Computed values

tetragonal GaInAl2N4 in P4/mmm, at a pressure of 2 GPa by HSE06@PBE → calculated smallest direct gap 3.617 eV
trigonal WMo3Se3Te5 in P3m1 by HSE06@PBE → calculated smallest direct gap 1.073 eV
rhombohedral GeSb2S4 in R3m by HSEsol → calculated smallest direct gap 0.331 eV
BO2N, free-standing 2D crystal by PBE0@PBE → calculated smallest direct gap 3.191 eV